[LDA] Mg2Sc2Cu in No. 139, -1.5% uniaxial strain along [100], other dimensions held: density of states N(E) averaged over approximately E_F ± 0.2 eV = 0.945 states/eV per atom
[HSE12s] NbWMo2 in Imm2: density of states N(E) averaged over approximately E_F ± 0.2 eV = 0.360 states/eV per atom, avg. Fermi velocity v_F = 8.571 10⁵ m/s
[HSE12+SOC] TaPt2SSe5 in P3m1, -0.8% biaxial strain in the (0001) plane: density of states N(E) averaged over approximately E_F ± 0.2 eV = 0.184 states/eV per atom
[PBEsol] TaSi in No. 71: density of states N(E) averaged over approximately E_F ± 0.2 eV = 0.212 states/eV per atom, avg. Fermi velocity v_F = 3.627 10⁵ m/s, directionally averaged bare plasma frequency = 2.258 eV, bulk resistivity × MFP, directional mean = 44.92 10⁻¹⁶ Ω m²
[optB88-vdW] ZrAuAl2 in No. 123: density of states N(E) averaged over approximately E_F ± 0.2 eV = 0.418 states/eV per atom, avg. Fermi velocity v_F = 5.752 10⁵ m/s
[r2SCAN+SOC] YZn3Al2 in No. 191: density of states N(E) averaged over approximately E_F ± 0.2 eV = 0.472 states/eV per atom
[HSEsol] Pt3Au in No. 187: density of states N(E) averaged over approximately E_F ± 0.2 eV = 0.826 states/eV per atom, avg. Fermi velocity v_F = 5.439 10⁵ m/s
[optB86b-vdW] W2Cu3Zn in No. 123: density of states N(E) averaged over approximately E_F ± 0.2 eV = 0.514 states/eV per atom